Simulation summary

With r2SCAN, we obtain for CaAg4Au (space group F-43m) an Ag 4d orbital occupancy per atom of 9.9, a band center ε_4d − EF of occupied Ag states of -5.03 eV, an Au 5d orbital occupancy per atom of 9.8 and a band center ε_5d − EF of occupied Au states of -4.02 eV.
Calculations on K2EuF6 (space group Immm) with r2SCAN yield a K 3p orbital occupancy per atom of 6.0, a K 3p-band center vs. VBM (occupied states) of -9.13 eV, a Eu 5d orbital occupancy per atom of 1.0, a Eu 5d-band center vs. VBM (occupied states) of -2.25 eV, a Eu 4f orbital occupancy per atom of 5.9 and a Eu 4f-band center vs. VBM (occupied states) of -1.54 eV.
With r2SCAN, we obtain for ScGaAl (space group Immm) an Al 3p orbital occupancy per atom of 2.2 and a band center ε_3p − EF of occupied Al states of -3.50 eV.
Calculations on Ba3YBi2O9 (space group P-3m1) with r2SCAN yield a Bi 6p orbital occupancy per atom of 1.2, a band center ε_6p − EF of occupied Bi states of -5.32 eV, an O 2p orbital occupancy per atom of 5.1 and a band center ε_2p − EF of occupied O states of -3.25 eV.